First-principles data

When CsCl-type TlI is calculated with HSE06 + SOC, the undoped Seebeck coefficient (900 K) is -224 μV/K.